DFT results

Crystal	Space group	System	Method	Remark	Principal ¹⁷⁷Hf hyperfine value (smallest in size) [MHz]	Principal ¹⁷⁷Hf hyperfine value (middle in size) [MHz]	Principal ¹⁷⁷Hf hyperfine value (largest in size) [MHz]
monoclinic HfO2	P21/c	S on O's site next to interstitial F, charge 0, spin 1/2, on the O site with 3 Hf at a mean 2.08 Å, about C1 symmetry, nucleus: Hf with 6 O at 2.12 to 2.31 Å, 1 F at 2.24 Å and 1 S at 2.45 Å, 2.45 Å from the atom with the most spin	HSE06 hybrid DFT	this charge is never the stable one; the isotropic part lacks core polarization	13.6	14.4	21.0
HfZrO4	Pc	Sc-for-Hf substitution paired with a C-for-O substitution (ScHf–CO), polar orthorhombic phase, Hf and Zr in alternate (001) planes, charge 0, spin 1/2, on the O site with 2 Hf and 1 Zr at a mean 2.11 Å, about C1 symmetry, nucleus: Hf with 6 O at 2.09 to 2.39 Å and 1 C at 2.23 Å, 2.23 Å from the atom with the most spin	HSE06 hybrid DFT	this charge is never the stable one; the isotropic part lacks core polarization	194	195	244